At the HSE06 ΔSCF on r²SCAN+rVV10 geometries level, an N atom (in C2H6N; bonded to 2 C, and to Hf of the surface) of the adsorbed product of the step ZrCp(NMe2)3 → Zr(C5H5)(NMe2)2* + NMe2* on bare monoclinic HfO2(-111) (coverage 0.76 per nm²) (remark: its lab check passed, but had no case like this; the product may have lower forms) shows an E<sub>B</sub>(N 1s) (adsorbate-free surface E<sub>vac</sub> = 0, calibrated to one experimental line) of 402.15 eV.
At the PBEsol ΔSCF on r²SCAN+rVV10 geometries level, an N atom (in a molecule with no bond to the surface; bonded to 2 C and Si; one of 2 alike) of intact adsorbed SiMe2(NMe2)2 on H-covered Ru(0001) (θ = 1 ML, fcc sites) (at a coverage of 0.99/nm²) (remark: its lab check passed, but had no case like this; at best metastable, as a reacted form is lower; the hole is probably overscreened in this small cell) shows a N 1s BE (vs. E<sub>F</sub>, one-point calibration to experiment) of 398.28 eV.
At the PBEsol ΔSCF on r²SCAN+rVV10 geometries level, an N atom (in Cl2H3N2Si; bonded to H, N and Si) of the adsorbed product of the step N-SiCl3* + N2H4 → N-SiCl2(NHNH2)* + HCl (earlier: SiCl4 binds at N-H and loses Cl as HCl) on (0001) surface of β-Si<sub>3</sub>N<sub>4</sub> with NH<sub>2</sub> and NH coverages of 6.0 and 6.0 nm⁻² (at a coverage of 0.67/nm²) (remark: its lab check passed, but had no case like this; the product may have lower forms) shows an E<sub>B</sub>(N 1s) (adsorbate-free surface E<sub>vac</sub> = 0, calibrated to one experimental line) of 404.03 eV and a ΔBE(N 1s) vs. the substrate peak of 3.48 eV.
At the r²SCAN ΔSCF on r²SCAN+rVV10 geometries level, an N atom (in C6H14N; bonded to 2 C, and to Ga of the surface) of the adsorbed product of the step SiH3(NiPr2) → SiH3* + NiPr2* on bare GaAs(110) (coverage 0.74 per nm²) (remark: its lab check passed, but had no case like this; the product may have lower forms) shows an E<sub>B</sub>(N 1s) (adsorbate-free surface E<sub>vac</sub> = 0, calibrated to one experimental line) of 401.76 eV.